First-principles data

Within PBEsol, ordered In0.5Ga0.5N (space group R-3m) (remark: without LO-TO splitting) is found to have a highest optical phonon frequency at Γ of 562 1/cm.
Within PBE, V2Ni (space group Fm-3m) (under 3 GPa) (remark: without LO-TO splitting) is found to have a highest optical phonon frequency at Γ of 234 1/cm.
Ga4Al2N5Sb (space group Pm) was studied in PBEsol (remark: without LO-TO splitting), where its highest optical phonon frequency at Γ equals 704 1/cm.
MnWPAs (space group P3m1) was studied in MACE-MPA-0 (machine-learned potential) (remark: not the ground state; without LO-TO splitting), where its highest optical phonon frequency at Γ equals 352 1/cm.
MgCd2STe2 (space group Imm2) was studied in LDA (remark: without LO-TO splitting), where its highest optical phonon frequency at Γ equals 337 1/cm.
2H-WTe2 (space group P63/mmc) (+0.75% uniaxial strain parallel to [1-100]) was studied in rVV10 (remark: without LO-TO splitting), where its highest optical phonon frequency at Γ equals 230 1/cm.
Within PBE, ordered AlAs0.5Sb0.5 (space group R3m) (-4.5% uniaxial strain parallel to [0001]) (remark: without LO-TO splitting) is found to have a highest optical phonon frequency at Γ of 366 1/cm.
CuGaSeTe (space group I212121) (ε_biax = +2% in the (001) plane) was studied in PET-MAD-S 1.6 (machine-learned potential) (remark: without LO-TO splitting), where its highest optical phonon frequency at Γ equals 216 1/cm.
Within MACE-MPA-0 (machine-learned potential), CsCl-type FeAl (+1% uniaxial strain parallel to [001]) (remark: without LO-TO splitting) is found to have a highest optical phonon frequency at Γ of 294 1/cm.
Within PBEsol, Ca2NBr (space group R-3m) (remark: without LO-TO splitting) is found to have a highest optical phonon frequency at Γ of 412 1/cm.
Within PBE, PbGe2Se3 (space group P-3m1) (remark: without LO-TO splitting) is found to have a highest optical phonon frequency at Γ of 175 1/cm.
La2Si2O7 (space group Fd-3m) (-2.4% uniaxial strain parallel to [001]) was studied in r2SCAN+rVV10 (remark: without LO-TO splitting), where its highest optical phonon frequency at Γ equals 687 1/cm.
A 2D slab of TaS2 was studied in PBEsol (remark: without LO-TO splitting), where its highest optical phonon frequency at Γ equals 393 1/cm.
Within PBEsol, SiGeO4 (space group Cmmm) (remark: without LO-TO splitting) is found to have a highest optical phonon frequency at Γ of 872 1/cm.
Within LDA, trigonal Mg3Sb2 (same cell size and shape as Mg3Bi2) (remark: without LO-TO splitting) is found to have a highest optical phonon frequency at Γ of 232 1/cm.
Within GFN1-xTB (tight binding), ordered Sn0.25Si0.75 (space group P-4m2) (remark: without LO-TO splitting) is found to have a highest optical phonon frequency at Γ of 455 1/cm.
Within PBE, AlCu (space group Pmmn) (remark: without LO-TO splitting) is found to have a highest optical phonon frequency at Γ of 333 1/cm.
Within MEAM (force field), Fe2CoMn (space group R-3m) (remark: without LO-TO splitting) is found to have a highest optical phonon frequency at Γ of 287 1/cm.
Within MACE-MPA-0 (machine-learned potential), Bi3Fe3S8 (space group R-3m) (remark: without LO-TO splitting) is found to have a highest optical phonon frequency at Γ of 266 1/cm.
Within PET-MAD-S 1.6 (machine-learned potential), In2Al5P2As5 (space group R3m) (remark: without LO-TO splitting) is found to have a highest optical phonon frequency at Γ of 443 1/cm.
Within SevenNet-0 (machine-learned potential), antiperovskite Li3OBr (space group Pm-3m) (remark: without LO-TO splitting) is found to have a highest optical phonon frequency at Γ of 450 1/cm.
Within PBEsol, SnGeO4 (space group Cmmm) (remark: without LO-TO splitting) is found to have a highest optical phonon frequency at Γ of 786 1/cm.
Within PBEsol, cubic LaAlO3 (space group Pm-3m) (-1.5% uniaxial strain parallel to [111]) (remark: without LO-TO splitting) is found to have a highest optical phonon frequency at Γ of 699 1/cm.
Sc2InN3 (space group Immm) was studied in PBEsol (remark: without LO-TO splitting), where its highest optical phonon frequency at Γ equals 547 1/cm.
MgPb3 (space group Pm-3m) (same cell size and shape as MgIn3) was studied in PBE (remark: doubtful; without LO-TO splitting), where its highest optical phonon frequency at Γ equals 100 1/cm.
Within PBEsol, chalcopyrite-type NaPN2 (remark: without LO-TO splitting) is found to have a highest optical phonon frequency at Γ of 1085 1/cm.
InBSb2 (space group P-4m2) was studied in PBEsol (remark: without LO-TO splitting), where its highest optical phonon frequency at Γ equals 487 1/cm.
YSc2InN4 (space group P4mm) (ε_biax = -0.75% in the (001) plane) was studied in r2SCAN (remark: without LO-TO splitting), where its highest optical phonon frequency at Γ equals 614 1/cm.
Pb4S2SeTe (space group Pmmm) was studied in SevenNet-0 (machine-learned potential) (remark: without LO-TO splitting), where its highest optical phonon frequency at Γ equals 185 1/cm.
Hg3STe2 (space group P3m1) (+1.5% uniaxial strain along [0001], other dimensions held) was studied in Stillinger-Weber (force field) (remark: without LO-TO splitting), where its highest optical phonon frequency at Γ equals 316 1/cm.
A sheet of As2Se3 (-0.8% uniaxial strain along a shortest lattice vector) was studied in PBEsol (remark: without LO-TO splitting), where its highest optical phonon frequency at Γ equals 289 1/cm.
Within PBE, NbN (space group I41md) (-0.75% biaxial strain in the (001) plane) (remark: without LO-TO splitting) is found to have a highest optical phonon frequency at Γ of 575 1/cm.